Simulation summary

orthorhombic Ag₂Nb₃Se₆Te (Amm2), (010) facet, 10.2 Å thick
functional: DFT-HSE06
calculated band gap: 0.00 eV

InGaAs₂, thin (110)-oriented layer, about 8 Å thick, with phosphorus in place of the outermost arsenic
functional: DFT (LDA)
calculated band gap: 1.03 eV

rhombohedral BaBiO3 (R-3), (10-10) surface, 5.3 Å film
functional: r2SCAN+SOC
calculated band gap: 0.00 eV

tetragonal LaCoNiP₂ (I4̄m2), (100) facet, 5.7 Å thick
functional: HSE12
calculated band gap: 0.00 eV